{"formula": "InI", "sg": "P63/mmc", "case": "on the lattice of LaI", "xc": "PBEsol", "theoretical band gap [eV]": 0.00}